formula & space group & case & measured & method & remark & surface formation energy [J m-2] \\
\hline
GaAl$_{4}$P$_{3}$As$_{2}$ & Imm2, no. 44 & (100) surface, 4.0 Å thin film & - & PET-OMAD-S (machine-learned potential) & - & 0.74 \\
bismuth thioiodide & Pnma, no. 62 & (010) surface, 4.2 Å thin film & - & GGA-PBE & - & 0.13 \\
Ga$_{3}$AlP$_{3}$As & R3m, no. 160 & (11$\bar{2}$0) surface, 9.7 Å thin film & - & GGA-PBEsol & - & 0.84 \\
MgSnN2 & R3m & (11-20) surface, 6.8 Å film & - & SevenNet-l3i5 (machine-learned potential) & - & 1.30 \\
MgSnAs$_{2}$ & R3m, no. 160 & (11$\bar{2}$0) surface, 6.4 Å thin film & - & r²SCAN & doubtful: it includes the strain energy of another functional's geometry & 0.62 \\
Sb$_{4}$SeTe$_{5}$ & Cm, no. 8 & (010) surface, 6.3 Å thin film & - & MACE-MPA-0 (machine-learned potential) & - & 0.27 \\
Ti$_{3}$CN$_{2}$ & P$\bar{3}$m1, no. 164 & (10$\bar{1}$0) surface, 5.2 Å thin film & - & GGA-PBE & - & 2.96 \\
Cs$_{4}$PF & Pmn2$_{1}$, no. 31 & (100) surface, 11.4 Å thin film & - & GGA-PBE & doubtful: it includes the strain energy of another functional's geometry & 0.15 \\
HgCd$_{2}$S$_{2}$Se & P3m1, no. 156 & (11$\bar{2}$0) surface, 8.5 Å thin film & - & r²SCAN & doubtful: it includes the strain energy of another functional's geometry & 0.33 \\
indium sesquioxide & C2/m, no. 12 & (001) surface, 19.8 Å thin film & - & MACE-MPA-0 (machine-learned potential) & - & 0.77 \\
Li$_{2}$Ag & R3m, no. 160 & (11$\bar{2}$0) surface, 4.4 Å thin film & - & GGA-PBE & - & 0.53 \\
PtCuO$_{2}$ & Pmna, no. 53 & (110) surface, 4.9 Å thin film & - & GGA-PBEsol & - & 1.37 \\
Zintl phase NaIn & - & (001) surface, 9.3 Å thin film & - & LDA & doubtful: it includes the strain energy of another functional's geometry & 0.61 \\
hcp elemental ruthenium & - & (10$\bar{1}$0) surface, 9.3 Å thin film & - & optB88-vdW & - & 3.22 \\
GaAlN2 & P3m1 & (11-20) surface, 4.8 Å film & - & RPBE & doubtful: it includes the strain energy of another functional's geometry & 1.87 \\
tetragonal strontium titanium oxide & - & (100) surface, 11.0 Å thin film & - & r²SCAN & - & 1.18 \\
rhombohedral germanium(II) telluride & - & (11$\bar{2}$0) surface, 6.3 Å thin film & - & GGA-PBE & - & 0.32 \\
TaNb2CN2 & Imm2 & (010) surface, 8.8 Å film & - & GGA-PBEsol & doubtful: it includes the strain energy of another functional's geometry & 1.78 \\
orthorhombic calcium dichloride & Pnnm, no. 58 & (010) surface, 13.0 Å thin film & - & GGA-PBE & - & 0.23 \\
Li4RhH4 & I4/m & (001) surface, 6.0 Å film & - & r²SCAN & doubtful: it includes the strain energy of another functional's geometry & 0.67 \\
Hg3Zn2Se2Te3 & R3m & (11-20) surface, 4.5 Å film & - & MACE-MPA-0 (machine-learned potential) & - & 0.07 \\
NbW$_{2}$Mo$_{2}$ & Cm, no. 8 & (010) surface, 6.8 Å thin film & - & r²SCAN & doubtful: it includes the strain energy of another functional's geometry & 3.23 \\
gold & Fm$\bar{3}$m, no. 225 & (111) surface, 4.7 Å thin film & Au (Fm-3m): mean surface energy = 1.37 J/m² (measurement temperature uncertain) & PW91 & doubtful: it includes the strain energy of another functional's geometry & 0.64 \\
Nb2CN & Pmmn & (010) surface, 4.4 Å film & - & r2SCAN+rVV10 & doubtful: it includes the strain energy of another functional's geometry & 1.72 \\